Simulation summary

Zr2CS MAX phase, substitutional nitrogen impurity at the sulfur site, 12.5% N | DFT-PBEsol (remark: doubtful: the average over energy may be far from the value at the Fermi level itself, and can even change the other way) | density of states within about 0.4 eV of the Fermi level: 0.209 states/eV per atom
pyrite-type SiP2 (Pa-3, #205), neutral silicon-on-phosphorus antisite defect, 24-atom cell | DFT-r2SCAN | density of states within about 0.4 eV of the Fermi level: 0.172 states/eV per atom
MoTaAs4 (P1, #1) | DFT-r2SCAN | density of states within about 0.4 eV of the Fermi level: 0.401 states/eV per atom
B2 RuAl, substitutional niobium impurity at the aluminum site, 12.5% Nb | rev-vdW-DF2 (remark: doubtful) | density of states within about 0.4 eV of the Fermi level: 0.628 states/eV per atom
MoNb3S4Se4 (Pm, #6), neutral selenium monovacancy (site 2 of 4), 24-atom cell | PBE+D3(BJ) (remark: doubtful) | density of states within about 0.4 eV of the Fermi level: 0.556 states/eV per atom
Ru2CrLi (Fm-3m, #225), substitutional manganese impurity at the ruthenium site, 1 in 16 | DFT-r2SCAN (remark: doubtful) | density of states within about 0.4 eV of the Fermi level: 0.672 states/eV per atom | spin polarisation near the Fermi level: -9.04 % | net spin moment of the cell: 3.492 μB | largest spin moment on one atom: 3.578 μB
ordered TaPtS3Te0.5Se0.5, nanosheet | DFT-PBEsol | density of states within about 0.4 eV of the Fermi level: 0.427 states/eV per atom | energy of mixing from TaPtS3Se and TaPtS3Te as such sheets: -0.789 meV/atom
Ga3Hf5 (P63/mcm, #193), substitutional niobium impurity at the hafnium site (15-fold site), 10% Nb | DFT (LDA) | density of states within about 0.4 eV of the Fermi level: 0.703 states/eV per atom
HfMoCN (P3m1), neutral Hf vacancy, 36-atom cell | r²SCAN+SOC | density of states within about 0.4 eV of the Fermi level: 0.302 states/eV per atom
In5GaAs6 (Amm2), neutral In vacancy (next to 6 As and 2 In), 24-atom cell | DFT-PBEsol | density of states within about 0.4 eV of the Fermi level: 0.339 states/eV per atom
dhcp Ag, neutral single vacancy (site 1 of 2), 36-atom cell | DFT-PBEsol (remark: doubtful) | density of states within about 0.4 eV of the Fermi level: 0.291 states/eV per atom
Ru3Re (P63/mmc, #194) | DFT-PBE | density of states within about 0.4 eV of the Fermi level: 0.687 states/eV per atom
ordered NbMo0.5W0.5S2Se2 (Pm, #6) | DFT (LDA) | density of states within about 0.4 eV of the Fermi level: 0.507 states/eV per atom
In3GaSbBi3 (Pmm2, #25), substitutional tin impurity at the indium site (site 2 of 3), 8.33% Sn | DFT (LDA) | density of states within about 0.4 eV of the Fermi level: 0.366 states/eV per atom
Ag2SrSi2 (I4/mmm, #139) | DFT-PBE | density of states within about 0.4 eV of the Fermi level: 0.303 states/eV per atom
ordered NbS1.5Te0.5 (Pmn21, #31), neutral niobium monovacancy (5-fold site), 24-atom cell | DFT-r2SCAN | density of states within about 0.4 eV of the Fermi level: 0.431 states/eV per atom
Sn2Si3C2Ge3 (Cm), Sb substituting for Sn (4-fold site), 1 in 6 | DFT-PBEsol | density of states within about 0.4 eV of the Fermi level: 0.213 states/eV per atom
MoNbS4 (C2/m, #12) | r²SCAN+rVV10 (remark: doubtful) | density of states within about 0.4 eV of the Fermi level: 0.411 states/eV per atom
Zr8C3N5 (P1, #1), neutral carbon-on-nitrogen antisite defect (site 5 of 5), 32-atom cell | DFT-r2SCAN | density of states within about 0.4 eV of the Fermi level: 0.247 states/eV per atom
ordered GaAs0.5Sb0.5 (R3m, #160), substitutional selenium impurity at the antimony site (site 2 of 2), 1 in 8 | DFT (LDA) | density of states within about 0.4 eV of the Fermi level: 0.125 states/eV per atom
Si2CGe (R3m, #160), neutral carbon-on-silicon antisite defect (next to 1 C), 28-atom cell | rSCAN | density of states within about 0.4 eV of the Fermi level: 0.037 states/eV per atom
SnZnPAs (R3m, #160) | DFT-PBE | density of states within about 0.4 eV of the Fermi level: 0.142 states/eV per atom
MoRe3S4Te4 (R3m), neutral S vacancy (next to 1 Mo and 2 Re), 24-atom cell | DFT-PBE | density of states within about 0.4 eV of the Fermi level: 0.368 states/eV per atom
Ta6C2N (P312, #149), substitutional selenium impurity at the carbon site (site 1 of 2), 1 in 6 | DFT-r2SCAN | density of states within about 0.4 eV of the Fermi level: 0.332 states/eV per atom
WTaSe4, nanosheet | DFT-PBEsol | density of states within about 0.4 eV of the Fermi level: 0.484 states/eV per atom
WHfCGe (R3m, #160) | DFT-PBE | density of states within about 0.4 eV of the Fermi level: 0.359 states/eV per atom
FeSe (P4/nmm, #129), substitutional antimony impurity at the selenium site, 12.5% Sb | LAK (remark: doubtful) | density of states within about 0.4 eV of the Fermi level: 0.833 states/eV per atom
ordered HfSTe0.5Se0.5 (P3m1, #156), neutral sulfur monovacancy (site 2 of 4), 36-atom cell | optB88-vdW (remark: doubtful) | density of states within about 0.4 eV of the Fermi level: 0.253 states/eV per atom
L12 Au3Ag (Pm-3m) | DFT-PBEsol | density of states within about 0.4 eV of the Fermi level: 0.291 states/eV per atom
SnMgSb2 (R3m, #160), substitutional indium impurity at the tin site, 1 in 7 | DFT-r2SCAN (remark: doubtful) | density of states within about 0.4 eV of the Fermi level: 0.199 states/eV per atom
tetragonal SnO, neutral oxygen monovacancy, under +0.5% of biaxial strain in the (001) plane, 32-atom cell | vdW-DF-cx | density of states within about 0.4 eV of the Fermi level: 0.053 states/eV per atom
ordered ZrSi0.5Ge0.5 (Pmn21, #31), substitutional gallium impurity at the silicon site, 25% Ga | DFT-r2SCAN | density of states within about 0.4 eV of the Fermi level: 0.327 states/eV per atom